We ran rVV10 on C$_{17}$H$_{15}$NO$_{4}$ (space group P1, triclinic) ((001) biaxial strain, ε = -1%) (remark: doubtful: the result may have an error that comes from the set-up or the analysis) and found that its longest distance from C to its first shell of neighbours is 1.518 Å. We ran rVV10 on C22H18O2 (space group P-1) (at 0.5 GPa) and found that its longest distance from C to its first shell of neighbours is 1.521 Å and its change in volume is -3.570 %. When Si3GeC4 (space group Amm2) is calculated with DFT-HSE06, the longest distance from C to its first shell of neighbours is 1.990 Å. We ran HSE06+D3 on C4H12Si (space group Pnma) and found that its longest distance from C to its first shell of neighbours is 1.093 Å. When C$_{19}$H$_{14}$F$_{6}$N$_{2}$ (space group P$\bar{1}$, triclinic) (external pressure of 1.5 GPa) is calculated with HSE06+D3, the longest distance from C to its first shell of neighbours is 1.505 Å and the change in volume is -9.629 %. When FeMn$_{5}$C$_{2}$ (space group Pmn2$_{1}$, orthorhombic) (external pressure of 2 GPa) is calculated with DFT-r2SCAN, the longest distance from C to its first shell of neighbours is 2.000 Å and the change in volume is -0.578 %. We ran r2SCAN+D3(BJ) on C$_{8}$H$_{8}$N$_{2}$O$_{2}$ (space group C2/c, monoclinic) (external pressure of 4.5 GPa) and found that its longest distance from C to its first shell of neighbours is 1.443 Å and its change in volume is -15.88 %. When Ge$_{2}$Si$_{11}$C (space group Imm2, orthorhombic) ((100) biaxial strain, ε = +2.4%) is calculated with DFT-r2SCAN, the longest distance from C to its first shell of neighbours is 2.173 Å and the strain normal to the (100) plane is -1.107 %. When C$_{30}$H$_{12}$O$_{4}$ (space group P$\bar{1}$, triclinic) (external pressure of 4 GPa) is calculated with rVV10, the longest distance from C to its first shell of neighbours is 1.452 Å and the change in volume is -13.40 %. When Mn$_{2}$C (space group Pnnm, orthorhombic) is calculated with DFT-PBEsol, the longest distance from C to its first shell of neighbours is 1.930 Å. We ran HSE06+D3 on C18H8N4O2 (space group C2/m) (at 1 GPa) and found that its longest distance from C to its first shell of neighbours is 1.477 Å and its change in volume is -5.436 %. We ran r2SCAN+D3(BJ) on C$_{28}$H$_{30}$O$_{2}$S$_{2}$ (space group P$\bar{1}$, triclinic) (external pressure of 4 GPa) and found that its longest distance from C to its first shell of neighbours is 1.491 Å and its change in volume is -16.32 %. We ran DFT-HSE06 on SrCF (space group C2/m, monoclinic) ((001) biaxial strain, ε = -4.5%) and found that its longest distance from C to its first shell of neighbours is 1.245 Å and its strain normal to the (001) plane is 4.192 %. When C$_{9}$H$_{6}$FeO$_{8}$ (space group P$\bar{1}$, triclinic) (external pressure of 1 GPa) is calculated with r2SCAN+D3(BJ), the longest distance from C to its first shell of neighbours is 1.342 Å and the change in volume is -7.236 %. We ran HSE06+D3 on C$_{5}$H$_{5}$FIN (space group P2$_{1}$/m, monoclinic) (external pressure of 4.5 GPa) and found that its longest distance from C to its first shell of neighbours is 1.363 Å and its change in volume is -23.15 %.